DFT results

compound  symmetry  method  remark  mean electron mass [m_e]
rhombohedral LiK2BiCl6  R3, No. 146  DFT-PBEsol  doubtful  0.98
monoclinic Rb2NaInI3Cl  Pm, No. 6  DFT-PBEsol  -  0.52
Al4SiGe3P4  Cm  DFT-PBEsol  doubtful  0.27
LiZnSH  R-3m  MS0  -  0.81
Lu2TiO5  C2/c  r2SCAN+rVV10  doubtful  3.38
2H-CuAlO2  P63/mmc  DFT-PBEsol  -  0.68
trigonal Cd4Zn2STe5  P3m1, No. 156  TASK  -  0.21
rhombohedral Pb4HgSTe4  R3m, No. 160  DFT-r2SCAN  -  0.50
Pb3Zn2S2Te3  Cm  rev-vdW-DF2  -  0.24
tetragonal LiSr2NTe  P4/mmm, No. 123  DFT-r2SCAN  -  0.23
tetragonal Li7O2I3  I4/mmm, No. 139  WC  -  0.79
tetragonal barium peroxide  -  DFT-PBEsol  -  0.56
orthorhombic Ca2CdO3  Immm, No. 71  vdW-DF-cx  -  0.33
monoclinic Pb3HgSTe3  Pm, No. 6  r2SCAN-L  -  0.49
rhombohedral NaScCu2Cl6  R-3, No. 148  DFT-r2SCAN  doubtful  3.20
rhombohedral Hf3S3Se2Te  R3, No. 146  optB88-vdW  -  0.56
monoclinic KAgAu2Se2  C2/m, No. 12  DFT-r2SCAN  -  0.34
monoclinic YBiO4  C2/c, No. 15  r2SCAN+rVV10  -  0.35
tetragonal In2SeBr4  I4/mmm, No. 139  HLE17  -  1.00
rhombohedral InGa3Al4As8  R3m, No. 160  MVS  -  0.35
triclinic H2InBr5  P1, No. 1  optB88-vdW  -  0.65
MgZn4Se5  I-4m2  r2SCAN+D4  -  0.14
tetragonal CsBaBr3  I4/mcm, No. 140  SCAN+rVV10  -  0.39
MgCdO2  R3m  WC  -  0.18
K5H4F  Immm  DFT (LDA)  -  0.61
orthorhombic InAlPSb  P2221, No. 17  PBEsol+D3(BJ)+SOC  doubtful: the gap is so narrow that the bands may be inverted  0.09
tetragonal BaCdAsH  P4/nmm, No. 129  TASK  -  0.24
triclinic InB4PSbAs3  P1, No. 1  DFT-r2SCAN  -  0.33
orthorhombic KNaCa2I2Br4  Amm2, No. 38  DFT-PBEsol  -  0.34
orthorhombic LaAl2GaN4  Pmm2, No. 25  DFT-PBEsol  -  0.35
monoclinic KTlAg4Nb2S8  Pm, No. 6  vdW-DF-C09  doubtful  1.30
LaY3O8  Cm  AM05  -  0.65